Crystal  Symmetry  Functional  Result
W₃MoO₁₂  P1, #1  r²SCAN  harmonic mean of the directional hole effective masses 3.097 m_0; G_H 44.83 GPa; Young's modulus (Voigt–Reuss–Hill average) 100.7 GPa; Γ-point frequency of the computational cell's topmost phonon branch 1062 cm⁻¹; ΔE_mix vs. P21/c WO₃ and P21/c MoO₃ 2.056 meV/atom; Voigt-Reuss-Hill Poisson ratio ν_VRH 0.123
InV₄MgN₂  P6̄m2, #187  PBEsol  E_form -0.7 eV atom⁻¹